First-principles data

interstitial H near the Al2O3/Ge(001) interface, 6.8 Å into the Ge from interface 2 (lower Ge(001) face against Al2O3), q=+1 bonding 2 Ge, q=-1 bonding 1 Ge
functional: r2SCAN
remark: one site in one model; not converged with the cell's size; the same calculation in HSE06 missed its lab check
effective correlation energy U for defect charge q = 0: -0.01 eV

clean wurtzite ZnO(10-10), Ga atom (in C2H6Ga; bonded to 2 C, and to 2 O of the surface) of the adsorbed product of the step GaMe3 → GaMe2* + Me*, adsorbate coverage of 0.75 per nm²
functional: r2SCAN on r2SCAN+rVV10 geometries
remark: the product may have lower forms
ground-state partial charge on Ga from Bader analysis: 1.48 e
Bader charge of Ga with the core hole (hole charge included): 1.78 e
number of electrons gained by the adsorbate on core-hole formation from Bader analysis, which overestimates the charge transfer: 0.28

the product complex of the gas-phase ligand exchange ScBr3 + Al(N(CH3)2)3 → Sc(N(CH3)2)Br2 + Al(N(CH3)2)2Br, singlet
functional: ωB97X-D3(BJ)
distance between the Al and Br atoms that become bonded in the reaction: 2.29 angstrom
bond order (Mayer) of the Al–Br bond formed on going from reactants to products: 1.12

OH-terminated α-cristobalite SiO2(101) with 4.9 single Si-OH groups per nm², band of the O-H stretch of hydrogen-bonded OH bonded to Hf and Si (one mode per cell) at the reacting site after the step O-HfI3* + H → O-HfI2* + HI (earlier: HfI4 binds at O-H and loses I as HI), supercell cross-section 1.6 nm²
functional: PBEsol
remark: the product may have lower forms
mean bond length ⟨r⟩ of the stretching bonds: 0.998 angstrom

diamond-cubic germanium, pair made of a single vacancy and a substitutional S dopant, at the measured lattice, charge -1, spin 1/2, about Cs symmetry, nucleus: Ge with 4 Ge at 2.45 to 2.46 Å, 4.33 Å from the atom with the most spin, mean of 2 alike
functional: HSE06
remark: probably depends on the cell's size; sensitive to the k-mesh; the isotropic part lacks core polarization
isotropic hyperfine coupling A_iso of the ⁷³Ge nucleus: -4.05 MHz
⁷³Ge anisotropic hf coupling A_aniso (A∥ = A_iso + 2A_aniso): -1.03 MHz

reaction Ti(N(CH3)2)2Cl2* → Ti(CH3NCH2)(N(CH3)2)Cl2* + H* on Al-terminated γ-TiAl(110) precovered with 3.7 CH3CH(CH2)CH3 per nm², cell cross-section 1.37 nm^2
functional: RPBE//rev-vdW-DF2
remark: the barrier may be too high, as the path starts above the reactants' lowest state; the surface itself rearranges; the layer rearranges into a higher form than its reference, and a lower one may exist; may include a further rebuilding of the surface; it binds differently on the clean surface
transition-state destabilisation relative to the clean surface, both energies referenced to the gas (positive = less stable): 2.54 eV

monoclinic hafnia, substitutional Pd impurity at the Hf site, charge +1, spin 1/2, about C1 symmetry, nucleus: Pd with 6 O at 1.94 to 2.11 Å, part of the defect, 2.01 Å from the atom with the most spin
functional: HSE06
remark: transition-metal guests' couplings missed their lab check; the orbital term is left out, and may be large
dipolar ¹⁰⁵Pd hyperfine coupling constant T (A∥ = A_iso + 2T): 3.64 MHz

AuAl2 (space group Fm-3m), In on Al's site, rich limits set by the pure elements or spontaneous vacancies, ignoring other compounds
functional: r2SCAN
remark: not checked against measurements
heat of solution of bulk indium at the Au-rich limit: -0.10 eV
heat of solution of bulk indium at the Al-rich limit: 0.63 eV

monoclinic P21/c HfO2 co-doped with Sc (12.5%) and W (6.25%) on the cation sublattice, 0 GPa, Hf26Sc4W2O64 quasirandom supercell, single configuration
functional: PBEsol
mean static dielectric constant at fixed strain: 19.5
ε_min^S (static, smallest principal value): 15.8
intermediate principal value of the clamped static dielectric tensor: 20.2
maximum principal static dielectric constant, strain-clamped: 22.5

OH-terminated 4H-SiC(0001), one OH per outermost Si atom, ordered monolayer of the aminosilane C15H35NSi (O-H* + R-SiMe2(NMe2) → O-SiMe2R* + HNMe2, R = undecyl), molecules packed at 3.05 per nm², 1 to a cell
functional: rev-vdW-DF2
remark: this kind of calculation missed its lab check; on the hexagonally stacked one of this polytype's two terraces; the reference surface relaxed to a lower form
monolayer thickness (top atom of the uncoated surface to top atom of the molecules, excluding H): 11.2 angstrom

clean Cu(111) surface after addition of 1.5 H/nm², recoil ejection of Cu from the surface, outward kick perpendicular to the surface on the Cu atom (9 Cu-Cu plus 1 Cu-H surface bonds, 0.96 Å below the top atom), 0.66 nm² supercell at 0 K
functional: RPBE on r2SCAN geometries
remark: the same calculation in r2SCAN missed its lab check on differences between elements' cohesive energies
E_removal (neutral Cu to infinite separation, unrelaxed): 3.64 eV

gas-phase ion-pair formation e⁻ + WO2(NEt2)2 → WO(NEt2)2⁺ + O⁻ + e⁻
functional: PBE0-D3(BJ)//ωB97X-D3(BJ)
remark: not checked against measurements
0 K thermochemical threshold energy: 11.79 eV